* Ba3Hf2GeO9 (space group R-3m): r²SCANh calculated band gap 5.04 eV
* Rb2Pb2S3 (space group C2/c): hybrid DFT (HSE06) calculated band gap 2.54 eV
* LiCuS (space group Cmcm): DFT (r2SCAN) calculated band gap 1.10 eV; vs experiment: LiCuS (phase not stated): optical gap 2.5 eV (assuming forbidden direct transition, sputtered film, optical transmission and reflection)
* ZnHfNb2O8 (space group P2): hybrid DFT (HSE06) calculated band gap 4.93 eV
* BaCuB2O5 (space group C2): DFT (PBE) calculated band gap 0.83 eV
* RbMgPO4·6H2O (space group Pmn21): r²SCAN+rVV10 calculated band gap 5.42 eV
* CsAu3Se2 (space group P-3m1): DFT (PBE) calculated band gap 2.21 eV
* Ag2Sn2Te3 (space group P-3m1): hybrid DFT (HSE06) calculated band gap 0.72 eV
* lithium hexafluorohafnate (space group P-31m): r²SCAN0 calculated band gap 11.25 eV
* Cs3Au3SbAs (space group R3m): r²SCAN+rVV10 calculated band gap 1.45 eV
* LuCo2Be3 (space group P6/mmm): DFT (r2SCAN) calculated band gap 0.00 eV
* ReTeS (space group F-43m): hybrid DFT (HSE06) calculated band gap 0.64 eV